DFT results

Q: What does RPBE//r2SCAN+rVV10 give for the etch step (*Si)SiF3 + HF(g) + HF(g) → *SiH + HF(g) + SiF4(g) (HF breaking the last Si-Si back bond, with a second HF as the proton's relay; once the site has reacted with 2 HF) on H-terminated Si(110) (one H per surface Si atom) (1.25 nm² cell) (remark: r2SCAN+rVV10 missed its lab check on barriers; may include the relief of strain in an etched pit)?
A: The activation barrier in the backward direction from an intermediate is 4.96 eV.

Q: What does HSE06-D3(BJ)//r2SCAN+rVV10 with a CCSD(T) cluster correction give for the etch step (*O)3Ti(OH) + HF(g) → (*O)3TiF + H2O(g) (HF replacing OH; Ti in place of the reacting Si atom) on SiO2(101) surface in the α-cristobalite phase with a silanol number of 4.9 OH/nm² (single silanols) (1.63 nm² cell) (remark: r2SCAN+rVV10 missed its lab check on barriers; a higher saddle may lie on the way; the saddle covers only a later part of the step; the saddle covers only part of the step)?
A: The reverse barrier height measured from the adsorbed product state is 0.19 eV.